RPBE on r2SCAN+rVV10 geometries gives a short-circuited Hf(0001)/wurtzite Al0.67Sc0.33N(0001)/Hf(0001) capacitor (8 cation planes thick, ordered alloy with zigzag chains of the rarer cation, hcp Hf strained to fit the film, single domain) (remark: the same calculation in r2SCAN+rVV10 missed its lab check; an interface reacted; a band edge is near the Fermi level in r2SCAN+rVV10, so carriers may spill into the film; includes any change in the interface's bonding) a change in the electron barrier on polarization switching (pointing away from the electrode minus toward it) of -0.70 eV.
LAK ΔSCF on r2SCAN geometries predicts that an O atom (neighbours Ga at 1.89 Å (which has 4 O), Zn at 1.99 Å (4 O), Zn at 2.02 Å (4 O), Ga at 2.08 Å (5 O)) in amorphous InGaZnO4 (cooled at 270 K/ps) (defect-free, quenched sample 8) (remark: not checked against measurements; a learned potential made the glass) has a core-level O 1s binding-energy shift (relative to its element's mean in the defect-free film) of 0.40 eV.
optB88-vdW//r2SCAN+rVV10 gives the reaction O-H* + Ru(EtCp)(dmpd) → O-Ru(EtCp)* + Hdmpd (Ru(EtCp)(dmpd) = (2,4-dimethylpentadienyl)(ethylcyclopentadienyl)ruthenium) at a full inhibitor layer of acetic acid (bound by AcOH + OH* → C2H3O2* + H2O; 3.4 per nm²) on a-SiO2 with an OH site density of 4.1 sites/nm² (1.45 nm² cell) (remark: not checked against measurements; crowded by its periodic images; from a constrained structure, not a true saddle; one patch of a glass that a learned potential made; the slab has a lower form) an activation barrier (from the adsorbed state) of 1.72 eV.
HSE predicts that Ag on Ge's site in rutile GeO2 (space group P42/mnm) (in its lowest form at each charge) (remark: the supercell may bias an open shell's anisotropy; not checked against measurements) has a change in formation energy at a hydrostatic volume change of -1.5% (charge -1, Fermi level at the valence band top) of 229 meV, a change in formation energy at a hydrostatic volume change of +1.5% (charge -1, Fermi level at the valence band top) of -220 meV, a change in formation energy at -2% biaxial strain in the (001) plane (charge -1, Fermi level at the valence band top) of 352 meV, a change in formation energy at +2% biaxial strain in the (001) plane (charge -1, Fermi level at the valence band top) of -251 meV, a change in formation energy at -1% strain under uniaxial stress along [100] (charge -1, Fermi level at the valence band top) of 45 meV and a change in formation energy at +1% strain under uniaxial stress along [100] (charge -1, Fermi level at the valence band top) of -38 meV.
rev-vdW-DF2 with HSE06 band edges predicts that a substitutional strontium impurity at the germanium site (Sr(Ge)) in rhombohedral GeTe (with the pure elements as reservoirs) (remark: not checked against measurements) has a formation energy with Fermi level in mid gap of -2.49 eV and a most stable charge with Fermi level in mid gap of 0.00 e.
DD-RSH-CAM gives a substitutional lithium impurity at the zinc site (Li(Zn)) in ZnTe (remark: this method missed its lab check) a highest stable charge of 0.00 e and a lowest stable charge of -1 e.
r2SCAN+rVV10 with HSE06 band edges + a hydrogenic model with r2SCAN's band mass gives a substitutional magnesium impurity at the indium site (Mg(In)) in InAs (remark: spin-orbit coupling matters here, and is left out; this method missed its lab check) a transition level above valence band (0/-1) of 0.02 eV and a transition level below conduction band (0/-1) of 0.40 eV.
DD-PBE0 on HSE06 geometries gives an oxygen vacancy (V(O)) in rutile (TiO2) (charge 0, spin 1, about C1 symmetry, nucleus: O with 3 Ti at 1.75 to 2.03 Å, 5.78 Å from the atom with the most spin) an isotropic ¹⁷O hyperfine coupling a of 2.62 MHz, an axial ¹⁷O hyperfine coupling b (A∥ = a + 2b) of -1.05 MHz, a quadrupole coupling eQVzz/h of ¹⁷O of 1.32 MHz and a net spin on the atom (in its Voronoi cell) of 0.012 electrons.
r2SCAN+rVV10 gives a surface O atom (bonded to 2 Al; 4.9 Å below the adsorbate-free surface's top heavy atom) beside reacted CF2 (turned into CH2F2O (with H2O from the slab, with no bond to the surface)) on amorphous Al2O3 with 7.2 OH per nm² (coverage 0.90 per nm²) (remark: one small patch, and a learned potential made the glass; the surface is metastable, as it has a lower form; other products may be lower) a shortest bond length O-Al of 1.70 Å and a longest bond length O-Al of 1.71 Å.
harmonic transition-state theory on r2SCAN+rVV10//rev-vdW-DF2 gives loss of a C atom from CHC* to give CH* + C* on an Al-terminated θ-CuAl2(001) slab (remark: the same calculation in rev-vdW-DF2 missed its lab check on barriers) a log10 of the backward rate constant in s⁻¹ (300 °C, per site at unit coverages) of -0.2.
rev-vdW-DF2 predicts that BCl* dissociation to B* and Cl* on the Ir(111) surface has a B-Cl distance in the transition state (breaking bond) of 2.69 Å, a magnitude of the transition state's imaginary frequency (rigid slab) of 97 cm-1, a net Bader charge on the adsorbate in the transition state of 0.10 e and a zero-point correction to the forward barrier of -0.01 eV.
LAK + Boltzmann transport gives fcc Ir(111) with a thin melt-quenched SiO2 overlayer (layer of 38 atoms per nm², mean of 2 samples, 102 Å² surface cell) (remark: the same calculation in r2SCAN missed its lab check; a learned potential made the layer) a diffuseness 1 - p of electron scattering (share of drift momentum lost, 0 if specular) of 0.845 and an added resistivity times thickness per surface of a thick film of 5.00 μΩ cm nm.